{"formula": "ErRuSi (erbium ruthenium silicide)", "sg": "P4/nmm, #129", "case": "(001) surface", "xc": "DFT-r2SCAN", "adsorption energy E_ads of N at the r2SCAN level [eV]": -1.49}